- Na2HOCl in P21/m: r²SCAN average nearest-neighbor distance around Cl (CN = 7) 2.788 angstrom